First-principles data

Pca2_1 HfO2 (011) slab in vacuum (8 cation layers), polar c axis, +3% in-plane biaxial strain, 1 OH⁻ on the P+ face and 1 H⁺ on the P− face per 39 Å² by r2SCAN+rVV10 (remark: not checked against measurements; sensitive to the arrangement of H; the k-mesh can miss a band edge) -> ionisation energy (polarization's positive face) 7.00 eV, ionisation energy (polarization's negative face) 5.20 eV, electron affinity (polarization's positive face) 3.32 eV, electron affinity (polarization's negative face) 1.52 eV, calculated band gap (counting any surface states) 3.68 eV
a single Ir adatom at a B step (with a triangular microfacet), with Ru in every second site of its edge, of Ir(111) by transition-state theory on r2SCAN+rVV10 with PBEsol's prefactor (remark: this method missed its lab check on barriers; the slab's magnetism may be an artefact; the added element's arrangement is assumed) -> rate per path of descending the step by a hop (25 °C) 2.8e+06 s⁻¹, rate per path of descending the step by a hop (100 °C) 4e+07 s⁻¹, rate per path of descending the step by a hop (250 °C) 8.4e+08 s⁻¹, rate per path of descending the step by a hop (400 °C) 4.5e+09 s⁻¹
Σ11 (332)[1-10] symmetric tilt grain boundary in diamond-cubic C by DFT-r2SCAN (remark: from thin grains and few k-points, so it can be tenths of an eV off) -> highest occupied level relative to the bulk valence band maximum -0.22 eV, lowest empty level relative to the bulk conduction band minimum -0.18 eV
cubic SrTiO3 (space group Pm-3m), Sn on Sr's site by DD-RSH-CAM -> transition level above valence band (+2/0) 2.45 eV, transition level below conduction band (+2/0) 1.82 eV
[Cu(NH3)2]⁺ dissolved in water, linear, spin multiplicity 1 by B3LYP-D4/C-PCM with no outer waters -> N-H bond length of the most positive H 1.025 Å, zero-point energy 201.0 kJ/mol, harmonic wavenumber of the symmetric stretch of the bonds to Cu 433 cm-1, coordination number of Cu 2
aqueous Si–H cleavage reaction between NH3 and Si(OSiH3)3-H (a molecular model of the native oxide layer on Si), microsolvated by 3 extra waters, 1 mol/L etchant, associative route by ωB97M-V/C-PCM//B3LYP-D4 (remark: this method missed its lab check) -> Gibbs energy barrier at 25 °C (largest rise from the reactants or any minimum reached first) 140.4 kJ/mol, log10 of the Eyring rate per bond in s⁻¹ (25 °C, 1 mol/L of etchant) -11.8
SiF2CH3 adsorbate on the silicon-terminated (112) face of tetragonal-phase WSi2 by rev-vdW-DF2 -> net Bader charge on the adsorbate -0.04 e, work function change on adsorption (one adsorbate per 1.24 nm²) 0.11 eV, highest harmonic wavenumber of the adsorbate 3030 cm-1
NiAl intermetallic (space group No. 221), isolated 1.29 nm thick (100) slab, 9 atomic layers, Al-terminated on both sides, ordered O adlayer of 6.1 atoms/nm² on the top surface, T = 300 K, transport along [011] by PBEsol on rescaled r2SCAN geometries (remark: not checked against measurements) -> ballistic conductance per width (Fermi level shifted by -0.2 eV) 13.9 G₀/nm, ballistic conductance per width (Fermi level shifted by -0.1 eV) 14.1 G₀/nm, ballistic conductance per width (Fermi level shifted by +0.1 eV) 14.4 G₀/nm, ballistic conductance per width (Fermi level shifted by +0.2 eV) 14.8 G₀/nm